Calculated properties

According to PET-MAD-S 1.6 (machine-learned potential), Hf3NbC4 (space group P4/mmm) has a formation energy of -1.02 eV per atom.